Computed values

a-HfO2 with an OH site density of 6.7 sites/nm², reaction [C4H9S]* + HfCp(OMe)3 → OMe* + [C4H9S]Hf(C5H5)(OMe)2 (HfCp(OMe)3 = (cyclopentadienyl)trimethoxohafnium) at a full inhibitor layer of butanethiol (bound by BuSH + OH* → C4H9S* + H2O; 3.3 per nm²), 10 Pa gas pressure, 1.19 nm² cell by transition-state theory on optB88-vdW//r²SCAN+rVV10 (remark: not checked against measurements; from a constrained structure, not a true saddle; in the adsorbed product the ligand only bridges to the surface; one patch of a glass that a learned potential made; with estimated vibrations) -> log10(net TOF / s⁻¹) at 150 °C, without competing reactions -1.0, log10(net TOF / s⁻¹) at 250 °C, without competing reactions -2.2, log10(net TOF / s⁻¹) at 350 °C, without competing reactions -2.9
a-Si3N4 with 4.3 NH2/nm² and 4.3 NH/nm², bis(ethylcyclopentadienyl)ruthenium adsorbed on a full inhibitor layer of (3-aminopropyl)triethoxysilane (bound by APTES → SiC9H22NO3* + H*; 1.7 per nm²), 1.16 nm² surface unit cell by HSE06-D3(BJ)//r²SCAN+rVV10 (remark: not checked against measurements; one patch of a glass that a learned potential made; the reference layer relaxed to a lower form; the slab has a lower form) -> adsorption energy for molecular (undissociated) adsorption, negative if favourable -0.90 eV